monoclinic Cd₂Zn₃Te₅ (space group Cm, monoclinic), Cu incorporated on the Cd sublattice (Cu(Cd)) (site 2 of 2), sublattice concentration 1/6 | GGA-PBEsol | calculated widest gap near the Fermi level: 0.861 eV | calculated gap between filled and empty levels: 0.000 eV [measured: Cd0.4Zn0.6Te (alloy, zinc blende, F-43m): optical gap 1.7 eV (film, direct; thermally evaporated, annealed at 400 C in Ar, UV-VIS-NIR spectroscopy)]